ordered Hf0.5Ti0.5N (space group Pmmn, #59), (001) plane strained biaxially by -1% by PET-MAD-S 1.6 (machine-learned potential) => energy relative to the unstrained cell 3.287 meV/atom, mean in-plane stress, positive in tension -5.006 GPa
InGaNAs (space group P3m1, #156), -1.2% [0001] uniaxial strain by PET-OMAD-S (machine-learned potential) => energy relative to the unstrained cell 1.498 meV/atom, uniaxial stress, positive in tension -2.091 GPa
ordered MoS0.5Se1.5 (space group P3m1, #156), (0001) plane strained biaxially by +3% by LDA => energy relative to the unstrained cell 24.38 meV/atom, mean in-plane stress, positive in tension 6.737 GPa
ordered Ta0.5Nb0.5MoIr2Si2 (space group Pm, #6), (001) plane strained biaxially by -0.8% by PET-OMat-S (machine-learned potential) => energy relative to the unstrained cell 2.375 meV/atom, mean in-plane stress, positive in tension -3.320 GPa
Fe2CoNi (space group P4/mmm, #123), +1% [001] uniaxial strain by EAM (force field) (remark: doubtful: it relaxed to a cell whose proportions differ from the given one's by over 8%) => energy relative to the unstrained cell 0.169 meV/atom, uniaxial stress, positive in tension 0.502 GPa
FeNiO2 (space group C2/m, #12), biaxially strained by +2% in the (100) plane, cell otherwise fixed by MACE-MPA-0 (machine-learned potential) (remark: doubtful) => energy relative to the unstrained cell 10.67 meV/atom, mean in-plane stress, positive in tension 8.021 GPa
Ni2AlSb (space group P4mm, #99), (100) plane strained biaxially by -1.5% by PBE (remark: doubtful) => energy relative to the unstrained cell 2.618 meV/atom
KH2PO3S (space group Cm, #8), (010) plane strained biaxially by +0.5% by PBEsol => energy relative to the unstrained cell -0.032 meV/atom, mean in-plane stress, positive in tension 0.197 GPa